Relaxed structures from a DFT study of Cr on Al's site in Al8SbAs7 (F-43m)

They can include metastable forms and reference structures, such as a clean host or a free molecule. Learned potentials proposed many of the starting structures, and made any amorphous part.

A periodic cell (Al31As28CrSb4, charge -1, net moment 4 μB), relaxed in HSE06:
64
Lattice="0 11.485 0 -11.485 0 0 0 0 11.485" pbc="T T T"
Sb -11.409 0.077 0.073
Al -4.321 1.425 1.425
Al -7.258 4.228 1.434
Al -1.467 4.331 1.443
Al -10.061 7.165 1.425
Al -7.155 10.019 1.444
Al -4.242 7.245 1.484
Al -1.461 10.025 1.476
Cr -9.91 1.576 1.628
As -2.877 0.002 2.869
As -5.765 2.86 2.854
As -0.126 2.9 2.881
As -8.626 5.721 2.854
As -2.9 5.753 2.874
As -5.733 8.586 2.874
As 0.001 8.609 2.869
As -8.586 11.361 2.882
Al -7.257 1.44 4.222
Al -10.046 4.229 4.222
Al -1.5 7.234 4.246
Al -4.252 9.986 4.246
Al -1.459 1.451 4.316
Al -4.335 4.296 4.299
Al -7.19 7.152 4.299
Al -10.035 10.027 4.316
Sb -5.734 0 5.749
As -8.631 2.855 5.713
As -2.898 2.873 5.747
As -5.752 5.735 5.737
Sb -0.001 5.752 5.749
As -8.613 8.588 5.748
As -0.003 11.483 5.724
As -2.869 8.617 5.753
Al -10.061 1.425 7.167
Al -4.244 1.493 7.248
Al -1.502 4.246 7.23
Al -7.192 4.294 7.153
Al -9.993 7.242 7.248
Al -4.316 7.17 7.171
Al -7.24 9.984 7.23
Al -1.424 10.062 7.175
As -8.611 0.003 8.606
As -2.853 0.002 8.628
As -11.484 2.875 8.606
As -5.746 2.87 8.592
As -8.616 5.74 8.592
As -2.872 5.752 8.613
As -5.734 8.614 8.613
As 0.001 8.633 8.628
Al -7.176 1.452 10.041
Al -1.46 1.489 10.028
Al -4.261 4.247 9.982
Al -10.034 4.31 10.041
Al -7.239 7.225 9.982
Al -9.997 10.026 10.028
Al -1.429 7.18 10.057
Al -4.306 10.057 10.057
As -8.604 2.882 11.395
As -2.883 2.876 11.483
As -0.007 5.734 11.477
Sb -5.734 5.752 11.482
As -8.61 8.603 11.483
As -2.856 8.63 11.482
As -5.752 11.479 11.477

A periodic cell (Al31As28CrSb4, charge -2, net moment 5 μB), relaxed in HSE06:
64
Lattice="0 11.485 0 -11.485 0 0 0 0 11.485" pbc="T T T"
Sb -5.757 5.729 0.03
Sb -11.352 0.134 0.125
Al -4.318 1.423 1.423
Al -1.469 4.314 1.45
Al -10.064 7.168 1.423
Al -7.172 10.018 1.45
Al -1.438 10.048 1.43
Al -7.308 4.178 1.453
Al -4.245 7.241 1.479
Cr -9.8 1.686 1.718
As -5.761 2.852 2.855
As -0.137 2.923 2.909
As -8.634 5.726 2.855
As -2.899 5.755 2.871
As -5.731 8.588 2.871
As -0.008 8.616 2.856
As -8.563 11.349 2.909
As -2.871 11.478 2.856
Al -7.283 1.446 4.202
Al -10.04 4.203 4.202
Al -1.489 7.23 4.244
Al -4.257 9.997 4.244
Al -1.458 1.455 4.302
Al -4.333 4.292 4.292
Al -7.194 7.154 4.292
Al -10.031 10.028 4.302
Sb -5.733 0.022 5.747
As -8.63 2.856 5.721
As -2.9 2.87 5.744
As -5.756 5.731 5.734
Sb -11.464 5.753 5.747
As -8.616 8.586 5.745
As -2.872 8.614 5.742
As -0.005 11.481 5.717
Al -10.062 1.424 7.167
Al -1.499 4.249 7.218
Al -7.198 4.289 7.16
Al -4.318 7.168 7.168
Al -7.237 9.987 7.218
Al -1.428 10.058 7.17
Al -4.237 1.493 7.255
Al -9.993 7.25 7.254
As -5.743 2.869 8.593
As -0.014 2.865 8.602
As -8.617 5.743 8.593
As -2.878 5.745 8.611
As -5.741 8.608 8.611
As -0.005 8.636 8.629
As -8.621 11.472 8.602
As -2.85 11.481 8.629
Al -7.186 1.447 10.028
Al -1.438 1.446 10.047
Al -4.271 4.248 9.994
Al -10.039 4.3 10.028
Al -7.238 7.215 9.994
Al -10.041 10.048 10.047
Al -1.434 7.176 10.052
Al -4.311 10.052 10.052
As -8.596 2.89 11.356
As -2.879 2.865 11.471
As -0.011 5.727 11.475
As -8.622 8.607 11.471
As -2.861 8.625 11.476
As -5.759 11.475 11.474

A periodic cell (Al31As28CrSb4, charge +3), relaxed in HSE06 with forces of up to 0.13 eV/Å left:
64
Lattice="0 11.485 0 -11.485 0 0 0 0 11.485" pbc="T T T"
As -8.729 2.757 0.043
As -2.885 2.854 0.019
As -8.633 8.6 0.018
Sb -11.303 0.183 0.152
Al -4.323 1.421 1.437
Al -1.473 4.35 1.369
Al -10.065 7.163 1.437
Al -7.136 10.013 1.368
Al -4.247 7.24 1.477
Al -1.498 9.989 1.546
Cr -9.914 1.571 1.605
Al -7.241 4.245 1.558
As -8.669 0.003 2.798
As -11.483 2.816 2.797
As -2.882 0.012 2.865
As -5.721 2.87 2.866
As -2.878 5.732 2.871
As -8.616 5.764 2.866
As -11.475 8.604 2.864
As -5.754 8.609 2.871
Al -7.251 1.56 4.233
Al -9.927 4.235 4.233
Al -1.513 7.242 4.245
Al -4.244 9.973 4.246
Al -1.469 1.379 4.344
Al -4.314 4.316 4.318
Al -7.171 7.172 4.318
Al -10.107 10.017 4.344
As -2.873 2.868 5.731
As -5.745 5.742 5.74
Sb -0.013 5.708 5.711
As -8.618 8.614 5.731
Sb -5.778 11.473 5.71
As -8.62 2.867 5.765
As -2.879 8.607 5.751
As -0.006 11.48 5.751
Al -10.061 1.425 7.16
Al -4.257 1.493 7.23
Al -1.513 4.243 7.243
Al -7.171 4.315 7.169
Al -9.993 7.229 7.23
Al -4.318 7.168 7.169
Al -7.242 9.974 7.242
Al -1.443 10.043 7.165
As -8.624 0.023 8.603
As -11.464 2.862 8.603
As -5.763 2.868 8.617
As -8.617 5.723 8.616
As -2.872 5.756 8.611
As -5.73 8.614 8.611
As -0.022 8.627 8.626
As -2.859 11.464 8.626
Al -7.137 1.374 10.026
Al -1.519 1.556 9.951
Al -4.246 4.247 9.959
Al -10.112 4.349 10.026
Al -7.238 7.24 9.96
Al -9.93 9.967 9.951
Al -1.442 7.175 10.051
Al -4.311 10.044 10.051
Sb -5.772 5.714 11.477
As -0.004 5.758 11.483
As -2.843 8.643 11.473
As -5.728 11.482 11.484

A periodic cell (Al31As28CrSb4, charge -3), relaxed in HSE06:
64
Lattice="0 11.485 0 -11.485 0 0 0 0 11.485" pbc="T T T"
Sb -11.463 0.024 0.039
As -2.869 2.867 0.003
Sb -5.759 5.727 0.002
As -8.619 8.617 0.003
Al -4.313 1.433 1.434
Al -10.054 7.173 1.434
Cr -9.986 1.5 1.512
Al -7.288 4.199 1.481
Al -1.436 4.278 1.461
Al -4.251 7.236 1.495
Al -1.509 9.977 1.48
Al -7.208 10.05 1.461
As -0.004 2.849 2.847
As -8.637 11.482 2.847
As -2.874 0.006 2.86
As -5.748 2.86 2.864
As -8.626 5.738 2.864
As -2.876 5.732 2.857
As -11.48 8.612 2.86
As -5.754 8.61 2.857
Al -7.271 1.47 4.215
Al -10.016 4.215 4.215
Al -1.505 7.237 4.228
Al -4.249 9.981 4.228
Al -1.452 1.466 4.275
Al -4.313 4.286 4.281
Al -7.201 7.173 4.281
Al -10.02 10.035 4.275
As -8.622 2.864 5.726
As -2.888 2.867 5.723
As -5.754 5.733 5.733
As -8.619 8.598 5.723
As -2.876 8.61 5.731
As -0.008 11.478 5.712
Sb -5.743 0.002 5.754
Sb 0.001 5.743 5.754
Al -10.054 1.433 7.171
Al -1.523 4.219 7.247
Al -7.21 4.276 7.181
Al -4.307 7.179 7.183
Al -7.267 9.963 7.247
Al -1.452 10.034 7.17
Al -4.234 1.515 7.26
Al -9.972 7.252 7.26
As -8.627 0.002 8.603
As -11.484 2.859 8.603
As -5.76 2.87 8.605
As -8.616 5.726 8.605
As -2.883 5.747 8.611
As -5.739 8.603 8.611
As -0.012 8.622 8.602
As -2.865 11.474 8.602
Al -7.22 1.459 10.037
Al -1.496 1.479 9.992
Al -4.249 4.221 9.979
Al -10.027 4.266 10.037
Al -7.265 7.238 9.979
Al -1.452 7.182 10.029
Al -10.007 9.99 9.992
Al -4.305 10.034 10.029
As -8.639 2.847 11.468
As -0.007 5.732 11.465
As -2.887 8.6 11.461
As -5.754 11.479 11.465

A periodic cell (Al31As28CrSb4, charge -3, net moment 4 μB), relaxed in HSE06 with forces of up to 0.14 eV/Å left:
64
Lattice="0 11.485 0 -11.485 0 0 0 0 11.485" pbc="T T T"
Sb -5.768 5.718 0.018
Sb -11.382 0.104 0.101
Al -4.315 1.427 1.426
Al -10.059 7.172 1.426
Al -1.462 10.024 1.438
Al -7.322 4.164 1.46
Al -1.472 4.303 1.454
Al -4.253 7.233 1.478
Al -7.183 10.014 1.454
Cr -9.83 1.656 1.678
As -5.763 2.846 2.85
As -0.138 2.919 2.907
As -8.64 5.723 2.85
As -2.903 5.748 2.864
As -5.738 8.583 2.863
As -0.008 8.611 2.852
As -8.567 11.348 2.907
As -2.876 11.479 2.851
Al -7.297 1.451 4.191
Al -10.035 4.19 4.191
Al -1.501 7.23 4.23
Al -4.256 9.985 4.23
Al -1.467 1.456 4.293
Al -4.332 4.279 4.28
Al -7.207 7.154 4.28
Al -10.03 10.019 4.293
Sb -5.743 0.013 5.742
As -8.633 2.853 5.717
As -2.908 2.864 5.734
Sb -11.473 5.743 5.742
As -5.76 5.727 5.73
As -8.622 8.578 5.734
As -2.878 8.608 5.733
As -0.008 11.479 5.715
Al -10.058 1.428 7.171
Al -1.514 4.231 7.224
Al -7.212 4.274 7.167
Al -4.315 7.171 7.174
Al -7.255 9.972 7.224
Al -1.445 10.041 7.17
Al -4.238 1.496 7.254
Al -9.99 7.248 7.254
As -5.746 2.864 8.585
As -0.014 2.859 8.598
As -8.622 5.74 8.585
As -2.883 5.742 8.606
As -5.745 8.604 8.606
As -0.011 8.627 8.615
As -8.627 11.472 8.598
As -2.859 11.475 8.615
Al -1.461 1.448 10.025
Al -7.197 1.451 10.017
Al -4.265 4.231 9.981
Al -10.036 4.289 10.017
Al -7.255 7.221 9.981
Al -1.448 7.176 10.039
Al -10.039 10.026 10.025
Al -4.31 10.038 10.039
As -8.596 2.89 11.347
As -2.878 2.863 11.47
As -0.011 5.726 11.469
As -8.623 8.608 11.47
As -2.875 8.612 11.469
As -5.76 11.475 11.469

A periodic cell (Al31As28CrSb4, charge +3, net moment 4 μB), relaxed in HSE06:
64
Lattice="0 11.485 0 -11.485 0 0 0 0 11.485" pbc="T T T"
Sb -11.433 0.053 0.033
As -2.887 2.861 0.007
As -8.625 8.599 0.007
Al -4.328 1.422 1.423
Al -1.452 4.328 1.381
Al -10.064 7.159 1.423
Al -7.158 10.034 1.381
Al -7.27 4.216 1.51
Al -4.211 7.275 1.483
Al -1.479 10.007 1.5
Cr -9.953 1.533 1.597
As -2.873 0.014 2.861
As -5.73 2.873 2.859
As -0.064 2.897 2.883
As -2.885 5.713 2.874
As -8.614 5.756 2.859
As -11.472 8.613 2.861
As -5.773 8.601 2.874
As -8.589 11.422 2.884
Al -7.242 1.525 4.211
Al -9.962 4.244 4.211
Al -1.506 7.276 4.213
Al -4.21 9.98 4.213
Al -1.458 1.412 4.335
Al -4.335 4.299 4.323
Al -7.187 7.151 4.323
Al -10.074 10.028 4.336
As -2.883 2.874 5.735
As -5.749 5.738 5.738
As -8.613 8.604 5.735
As -0.004 11.482 5.734
As -8.623 2.863 5.756
Sb -0.005 5.72 5.752
As -2.875 8.611 5.774
Sb -5.766 11.481 5.752
Al -10.067 1.419 7.166
Al -1.513 4.237 7.245
Al -7.173 4.313 7.157
Al -4.33 7.156 7.172
Al -7.249 9.974 7.245
Al -1.419 10.067 7.175
Al -4.214 1.5 7.251
Al -9.986 7.272 7.251
As -8.615 0.01 8.598
As -11.476 2.871 8.598
As -5.779 2.865 8.619
As -8.621 5.708 8.619
As -2.871 5.761 8.609
As -5.725 8.615 8.609
As -0.014 8.63 8.633
As -2.856 11.472 8.633
Al -1.483 1.527 9.984
Al -4.213 4.238 9.962
Al -7.248 7.272 9.962
Al -9.959 10.003 9.984
Al -7.18 1.399 10.053
Al -10.087 4.306 10.053
Al -1.427 7.171 10.055
Al -4.315 10.059 10.055
As -8.647 2.839 11.47
Sb -5.78 5.706 11.477
As -0.005 5.746 11.477
As -2.853 8.633 11.467
As -5.74 11.481 11.477

A periodic cell (Al31As28CrSb4, charge -3, net moment 4 μB), relaxed in HSE06:
64
Lattice="0 11.485 0 -11.485 0 0 0 0 11.485" pbc="T T T"
Sb -5.77 5.716 0.034
Sb -11.364 0.122 0.121
Al -4.311 1.431 1.43
Al -10.055 7.175 1.43
Al -1.449 10.037 1.44
Al -7.331 4.155 1.468
Al -1.471 4.315 1.457
Al -4.25 7.236 1.481
Al -7.171 10.015 1.457
Cr -9.795 1.691 1.723
As -5.756 2.852 2.857
As -0.141 2.927 2.909
As -8.635 5.73 2.857
As -2.899 5.756 2.87
As -5.73 8.588 2.87
As -0.004 8.615 2.856
As -8.56 11.347 2.909
As -2.871 11.482 2.856
Al -7.293 1.454 4.193
Al -10.031 4.192 4.192
Al -1.492 7.233 4.239
Al -4.253 9.993 4.239
Al -1.464 1.461 4.299
Al -4.327 4.285 4.285
Al -7.202 7.159 4.285
Al -10.026 10.022 4.299
Sb -5.738 0.025 5.749
As -8.625 2.861 5.721
As -2.903 2.871 5.739
Sb -11.46 5.747 5.749
As -5.756 5.731 5.734
As -8.616 8.583 5.739
As -2.87 8.616 5.739
As -0.004 11.482 5.721
Al -10.053 1.434 7.173
Al -1.509 4.241 7.226
Al -7.207 4.28 7.172
Al -4.31 7.176 7.176
Al -7.246 9.977 7.227
Al -1.437 10.049 7.179
Al -4.229 1.499 7.261
Al -9.987 7.257 7.26
As -2.846 -0.001 8.627
As -5.738 2.871 8.589
As -0.01 2.866 8.602
As -8.615 5.748 8.589
As -2.879 5.749 8.613
As -5.737 8.607 8.613
As -0.002 8.64 8.627
As -8.621 11.476 8.602
Al -7.188 1.454 10.017
Al -1.442 1.454 10.043
Al -4.264 4.241 9.99
Al -10.032 4.298 10.017
Al -7.246 7.222 9.99
Al -1.442 7.187 10.044
Al -10.033 10.044 10.043
Al -4.3 10.044 10.043
As -8.6 2.886 11.345
As -2.873 2.87 11.475
As -0.009 5.734 11.469
As -8.616 8.613 11.475
As -2.867 8.62 11.477
As -5.752 11.477 11.469

A periodic cell (Al31As28CrSb4, charge +1, net moment 2 μB), relaxed in DD-RSH-CAM:
64
Lattice="0 11.485 0 -11.485 0 0 0 0 11.485" pbc="T T T"
Sb -11.467 0.019 0.009
Al -4.321 1.423 1.427
Al -1.48 4.354 1.389
Al -10.063 7.166 1.427
Al -7.132 10.006 1.39
Al -7.253 4.233 1.458
Al -4.254 7.232 1.469
Al -1.492 9.995 1.5
Cr -9.957 1.53 1.651
As -2.875 0.008 2.864
As -5.739 2.88 2.852
As -0.124 2.96 2.927
As -8.606 5.747 2.851
As -2.892 5.751 2.872
As -11.478 8.611 2.864
As -5.735 8.594 2.872
As -8.526 11.362 2.927
Al -7.226 1.519 4.236
Al -9.967 4.26 4.237
Al -1.502 7.241 4.232
Al -4.245 9.985 4.232
Al -1.477 1.424 4.34
Al -4.325 4.311 4.306
Al -7.175 7.161 4.305
Al -10.062 10.009 4.34
As 0 0.001 5.728
As -8.619 2.867 5.744
As -2.899 2.877 5.748
As -5.747 5.739 5.741
Sb -0.02 5.749 5.741
As -8.609 8.587 5.748
As -2.874 8.612 5.747
Sb -5.737 11.466 5.741
Al -10.063 1.423 7.168
Al -4.266 1.506 7.245
Al -1.506 4.249 7.232
Al -7.176 4.31 7.173
Al -9.98 7.22 7.245
Al -4.317 7.169 7.17
Al -7.237 9.98 7.232
Al -1.429 10.057 7.158
As -8.604 0.013 8.598
As -11.474 2.882 8.598
As -5.761 2.871 8.615
As -8.615 5.725 8.614
As -2.873 5.752 8.612
As -5.734 8.614 8.612
As -0.01 8.625 8.613
As -2.861 11.476 8.613
Al -1.492 1.533 9.976
Al -4.265 4.255 9.978
Al -7.232 7.221 9.978
Al -9.953 9.994 9.976
Al -7.182 1.437 10.057
Al -10.049 4.304 10.056
Al -1.435 7.178 10.052
Al -4.308 10.051 10.051
As -8.645 2.841 11.472
As -2.888 2.872 11.482
Sb -5.747 5.739 11.479
As -0.002 5.747 11.471
As -8.614 8.598 11.482
As -2.864 8.622 11.476
As -5.739 11.484 11.47

A periodic cell (Al31As28CrSb4, net moment 3 μB), relaxed in DD-RSH-CAM:
64
Lattice="0 11.485 0 -11.485 0 0 0 0 11.485" pbc="T T T"
Sb -11.45 0.037 0.029
As -2.886 2.873 0.008
As -8.613 8.6 0.008
As -2.853 8.633 0.003
Al -4.326 1.421 1.429
Al -7.237 4.249 1.443
Al -1.442 4.297 1.444
Al -10.065 7.16 1.429
Al -7.189 10.044 1.444
Cr -9.865 1.622 1.542
Al -4.24 7.247 1.489
Al -1.477 10.009 1.511
As -0.083 2.828 2.912
As -5.766 2.86 2.852
As -8.626 5.72 2.852
As -2.886 5.733 2.871
As -5.753 8.6 2.871
As -0.003 8.598 2.877
As -8.658 11.404 2.912
As -2.888 11.483 2.877
Al -7.263 1.474 4.236
Al -10.012 4.223 4.236
Al -1.477 1.412 4.349
Al -4.335 4.296 4.298
Al -7.19 7.151 4.298
Al -1.509 7.225 4.251
Al -10.074 10.009 4.349
Al -4.261 9.977 4.251
As -8.625 2.861 5.741
As -2.895 2.875 5.742
As -5.748 5.739 5.733
Sb -0.003 5.744 5.739
As -8.611 8.592 5.741
Sb -5.742 11.484 5.738
As -2.874 8.612 5.756
As -0.017 11.469 5.754
Al -10.064 1.422 7.17
Al -4.244 1.494 7.237
Al -7.18 4.306 7.16
Al -1.505 4.252 7.225
Al -9.991 7.243 7.237
Al -4.318 7.168 7.173
Al -7.234 9.981 7.225
Al -1.438 10.048 7.194
As -8.604 0.003 8.595
As -11.483 2.882 8.595
As -5.728 2.881 8.587
As -8.605 5.758 8.587
As -2.868 5.755 8.614
As -5.731 8.618 8.614
As -0.003 8.622 8.637
As -2.864 11.483 8.637
Al -7.146 1.438 10.004
Al -1.479 1.525 10.006
Al -10.048 4.34 10.004
Al -4.252 4.255 9.987
Al -7.231 7.234 9.987
Al -9.961 10.007 10.006
Al -1.432 7.17 10.07
Al -4.316 10.054 10.07
As -8.55 2.936 11.327
As -0.003 5.722 11.484
Sb -5.724 5.761 11.478
As -5.764 11.483 11.484

A periodic cell (Al31As28CrSb4, charge -1, net moment 4 μB), relaxed in DD-RSH-CAM:
64
Lattice="0 11.485 0 -11.485 0 0 0 0 11.485" pbc="T T T"
Sb -11.424 0.062 0.059
Al -4.321 1.425 1.425
Al -7.247 4.239 1.435
Al -1.471 4.334 1.441
Al -10.061 7.165 1.425
Al -7.152 10.015 1.441
Al -4.241 7.246 1.485
Al -1.465 10.021 1.47
Cr -9.914 1.573 1.629
As -2.877 0.002 2.867
As -5.764 2.861 2.855
As -0.139 2.925 2.904
As -8.626 5.721 2.855
As -2.901 5.753 2.873
As -5.733 8.585 2.873
As 0 8.609 2.867
As -8.562 11.348 2.904
Al -7.245 1.438 4.233
Al -10.048 4.241 4.233
Al -1.499 7.233 4.245
Al -4.253 9.987 4.245
Al -1.462 1.45 4.319
Al -4.334 4.296 4.3
Al -7.19 7.153 4.299
Al -10.036 10.024 4.319
As -8.631 2.855 5.711
As -2.9 2.871 5.748
As -5.753 5.734 5.737
As -8.615 8.587 5.748
As -2.871 8.616 5.75
As -0.002 11.484 5.724
Sb -5.727 -0.001 5.755
Sb -0.002 5.759 5.756
Al -10.061 1.425 7.168
Al -4.243 1.492 7.249
Al -1.501 4.246 7.228
Al -7.193 4.293 7.153
Al -9.994 7.243 7.249
Al -4.317 7.169 7.17
Al -7.24 9.985 7.228
Al -1.426 10.06 7.174
As -8.613 0 8.606
As -2.856 0 8.624
As -5.746 2.869 8.591
As -0.001 2.873 8.606
As -8.617 5.74 8.591
As -2.873 5.75 8.612
As -5.736 8.613 8.612
As -0.001 8.63 8.624
Al -7.173 1.449 10.037
Al -1.464 1.48 10.024
Al -4.262 4.246 9.982
Al -10.037 4.313 10.037
Al -7.24 7.224 9.982
Al -10.007 10.023 10.025
Al -1.431 7.18 10.054
Al -4.306 10.055 10.054
As -8.581 2.905 11.381
As -2.883 2.874 11.481
As -0.008 5.736 11.476
Sb -5.729 5.757 11.482
As -8.612 8.603 11.48
As -2.86 8.626 11.481
As -5.751 11.478 11.475

A periodic cell (Al31As28CrSb4, charge -2, net moment 5 μB), relaxed in DD-RSH-CAM:
64
Lattice="0 11.485 0 -11.485 0 0 0 0 11.485" pbc="T T T"
Sb -5.76 5.726 0.034
Sb -11.349 0.138 0.131
Al -4.317 1.422 1.423
Al -1.48 4.32 1.446
Al -10.064 7.169 1.423
Al -7.166 10.007 1.446
Al -1.439 10.047 1.433
Al -7.313 4.173 1.458
Al -4.245 7.241 1.478
Cr -9.788 1.698 1.737
As -5.758 2.851 2.854
As -0.161 2.938 2.917
As -8.635 5.728 2.854
As -2.901 5.757 2.871
As -5.729 8.585 2.871
As -0.01 8.614 2.856
As -8.549 11.325 2.917
As -2.873 11.476 2.856
Al -7.287 1.45 4.198
Al -10.036 4.2 4.198
Al -1.491 7.229 4.245
Al -4.258 9.995 4.245
Al -1.467 1.454 4.306
Al -4.332 4.291 4.291
Al -7.195 7.154 4.291
Al -10.032 10.019 4.306
Sb -5.734 0.027 5.745
As -8.63 2.856 5.722
As -2.903 2.87 5.746
As -5.756 5.73 5.734
Sb -11.459 5.752 5.745
As -8.616 8.584 5.746
As -2.872 8.614 5.743
As -0.005 11.481 5.715
Al -10.062 1.424 7.167
Al -7.199 4.287 7.161
Al -1.5 4.25 7.217
Al -4.318 7.168 7.167
Al -7.236 9.986 7.217
Al -1.428 10.058 7.171
Al -4.235 1.492 7.257
Al -9.994 7.252 7.257
As -5.741 2.869 8.591
As -0.016 2.866 8.6
As -8.617 5.745 8.591
As -2.878 5.746 8.611
As -5.74 8.608 8.611
As -0.004 8.64 8.632
As -8.62 11.47 8.6
As -2.846 11.482 8.632
Al -7.182 1.445 10.02
Al -1.436 1.449 10.048
Al -4.272 4.249 9.993
Al -10.041 4.304 10.02
Al -7.237 7.214 9.993
Al -10.037 10.05 10.048
Al -1.435 7.177 10.051
Al -4.309 10.052 10.051
As -8.587 2.899 11.336
As -2.882 2.864 11.468
As -0.011 5.728 11.474
As -8.622 8.604 11.468
As -2.86 8.626 11.476
As -5.759 11.475 11.474

A periodic cell (Al31As28CrSb4, charge +3), relaxed in DD-RSH-CAM:
64
Lattice="0 11.485 0 -11.485 0 0 0 0 11.485" pbc="T T T"
As -2.905 2.879 0.031
Sb -5.777 5.755 0.017
Sb -11.357 0.113 0.149
Al -4.338 1.415 1.431
Al -1.459 4.347 1.4
Al -10.062 7.154 1.422
Al -7.149 10.01 1.37
Al -7.259 4.213 1.489
Al -4.197 7.242 1.481
Al -1.468 10.008 1.498
Cr -9.871 1.595 1.661
As -0.048 2.843 2.833
As -8.64 11.412 2.835
As -2.881 0.013 2.867
As -5.735 2.877 2.858
As -2.879 5.739 2.888
As -8.611 5.752 2.859
As -11.481 8.602 2.869
As -5.764 8.606 2.879
Al -7.27 1.524 4.181
Al -9.98 4.235 4.204
Al -1.505 7.247 4.237
Al -4.209 9.973 4.219
Al -1.461 1.401 4.334
Al -4.327 4.309 4.312
Al -7.179 7.154 4.319
Al -10.095 10.009 4.341
Sb -5.804 0.015 5.743
As -8.637 2.863 5.743
As -2.881 2.878 5.733
As -5.745 5.738 5.738
Sb -0.007 5.739 5.733
As -8.615 8.605 5.735
As -0.009 11.482 5.744
As -2.878 8.631 5.782
Al -7.189 4.312 7.134
Al -10.066 1.42 7.165
Al -4.203 1.486 7.238
Al -1.5 4.247 7.23
Al -9.995 7.237 7.232
Al -4.332 7.169 7.165
Al -7.254 9.967 7.247
Al -1.419 10.06 7.185
As -8.627 0.008 8.601
As -11.482 2.874 8.598
As -5.805 2.871 8.622
As -8.628 5.715 8.6
As -2.873 5.774 8.606
As -5.724 8.621 8.607
As -0.007 8.633 8.638
As -2.848 0 8.661
Al -4.205 4.222 9.917
Al -7.24 7.222 9.912
Al -1.448 1.522 10.012
Al -10.083 4.314 10.035
Al -9.977 10.009 9.996
Al -7.186 1.383 10.053
Al -1.43 7.182 10.058
Al -4.314 10.048 10.06
As -8.673 2.821 11.482
As -0.006 5.743 11.474
As -8.616 8.579 11.484
As -2.846 8.646 11.475
As -5.741 11.478 11.478

A periodic cell (Al31As28CrSb4, charge -3), relaxed in DD-RSH-CAM:
64
Lattice="0 11.485 0 -11.485 0 0 0 0 11.485" pbc="T T T"
Sb -11.481 0.005 0.039
Sb -5.746 5.74 0.001
Al -4.312 1.434 1.432
Al -10.053 7.174 1.432
Al -7.275 4.211 1.471
Al -1.459 4.298 1.451
Al -4.246 7.24 1.495
Al -7.188 10.027 1.451
Al -1.516 9.97 1.485
Cr -9.964 1.522 1.551
As -2.883 0.004 2.863
As -5.75 2.859 2.858
As -0.059 2.897 2.871
As -8.627 5.737 2.858
As -2.888 5.738 2.862
As -11.482 8.603 2.862
As -5.748 8.598 2.862
As -8.59 11.427 2.871
Al -7.264 1.466 4.221
Al -10.02 4.222 4.221
Al -1.511 7.235 4.232
Al -4.251 9.975 4.232
Al -1.458 1.46 4.28
Al -4.317 4.28 4.286
Al -7.206 7.169 4.286
Al -10.027 10.028 4.28
As -8.623 2.863 5.724
As -2.887 2.864 5.724
As -5.757 5.729 5.729
As -8.622 8.599 5.724
As -2.88 8.606 5.738
As -0.004 11.482 5.714
Sb -0.002 5.746 5.757
Sb -5.74 11.484 5.757
Al -10.053 1.433 7.174
Al -1.519 4.218 7.246
Al -7.21 4.276 7.18
Al -4.315 7.172 7.181
Al -7.268 9.967 7.246
Al -1.451 10.035 7.169
Al -4.23 1.507 7.255
Al -9.979 7.256 7.255
As -8.628 0.004 8.608
As -11.483 2.858 8.608
As -5.752 2.863 8.591
As -8.623 5.735 8.591
As -2.88 5.748 8.607
As -5.738 8.606 8.607
As -0.015 8.621 8.602
As -2.865 11.471 8.602
Al -7.206 1.459 10.03
Al -1.496 1.473 9.998
Al -4.253 4.224 9.969
Al -10.027 4.28 10.03
Al -7.262 7.233 9.969
Al -1.452 7.179 10.033
Al -10.013 9.99 9.998
Al -4.307 10.034 10.033
As -8.607 2.879 11.426
As -2.876 2.874 11.479
As -0.004 5.733 11.465
As -8.613 8.61 11.479
As -2.886 8.6 11.46
As -5.753 11.482 11.465

A periodic cell (Al31As28CrSb4, charge +3, net moment 4 μB), relaxed in DD-RSH-CAM:
64
Lattice="0 11.485 0 -11.485 0 0 0 0 11.485" pbc="T T T"
Sb -11.46 0.026 0.021
As -2.893 2.865 0.007
As -8.621 8.593 0.007
Al -4.328 1.418 1.427
Al -1.469 4.349 1.374
Al -10.069 7.158 1.427
Al -7.137 10.017 1.374
Al -7.274 4.213 1.477
Al -4.214 7.272 1.472
Al -1.487 9.999 1.499
Cr -9.945 1.541 1.664
As -5.731 2.879 2.849
As -8.607 5.755 2.849
As -2.873 0.011 2.863
As -0.135 2.958 2.928
As -2.895 5.725 2.873
As -11.475 8.614 2.864
As -5.761 8.591 2.873
As -8.528 11.351 2.928
Al -7.236 1.53 4.207
Al -9.956 4.251 4.207
Al -1.507 7.271 4.21
Al -4.215 9.979 4.21
Al -1.475 1.422 4.344
Al -4.337 4.301 4.316
Al -7.185 7.149 4.316
Al -10.064 10.011 4.344
As -0.002 0 5.72
As -2.897 2.878 5.746
As -5.75 5.736 5.736
As -8.608 8.589 5.746
As -8.626 2.86 5.751
Sb -0.015 5.729 5.751
As -2.874 8.612 5.768
Sb -5.757 11.472 5.751
Al -10.07 1.416 7.164
Al -1.511 4.237 7.246
Al -7.174 4.312 7.155
Al -4.33 7.156 7.167
Al -7.249 9.976 7.245
Al -1.416 10.07 7.161
Al -4.229 1.512 7.256
Al -9.974 7.257 7.256
As -8.609 0.019 8.599
As -11.467 2.877 8.599
As -5.784 2.867 8.62
As -8.619 5.702 8.62
As -2.87 5.764 8.608
As -5.722 8.617 8.608
As -0.014 8.632 8.624
As -2.854 11.472 8.624
Al -1.484 1.539 9.972
Al -4.223 4.242 9.953
Al -7.244 7.263 9.953
Al -9.947 10.002 9.973
Al -7.187 1.423 10.067
Al -10.063 4.299 10.067
Al -1.423 7.172 10.053
Al -4.314 10.063 10.053
As -8.649 2.838 11.466
Sb -5.77 5.716 11.482
As -0.003 5.748 11.473
As -2.857 8.63 11.461
As -5.738 11.483 11.473
